{"compound": "PbGe3(110) surface", "space_group": "P-4m2, #115", "method": "r2SCAN", "surface energy γ [J/m2]": 0.7}